DFT results

At the DFT-r2SCAN level, monoclinic Nb₂O₂F₃ (C2/c) shows a mean coefficient of linear thermal expansion at 1000 K of 4.7 ppm/K and a mean coefficient of linear thermal expansion at 1300 K of 4.8 ppm/K.
At the r2SCAN+U level, orthorhombic Ba₄Mn₃O₇(BO₃) (Amm2) (temp. 300 K) shows a lattice thermal conductivity κ_L of an individual 100 nm crystallite along the a axis of 2.4 W/m·K, a lattice thermal conductivity along the b axis within a single 100 nm grain of 1.0 W/m·K and a c-axis κ_ph within one 100 nm crystallite of 1.4 W/m·K.